First-principles data

Within BEEF-vdW on rescaled rev-vdW-DF2 geometries, subsurface fluorine occupying an interstitial position in Si-terminated tetragonal MoSi$_{2}$(112) (least strongly bound atom of the F adlayer (4.8 nm⁻², 4 per cell), lowest-energy site at a depth of 2.15 to 4.3 Å, other adatoms remaining on the surface) (remark: the same calculation in rev-vdW-DF2 missed its lab check on pure metals; metastable, as a structure with a displaced host atom lies lower) is found to have an E − E(F on surface) of 5.78 eV.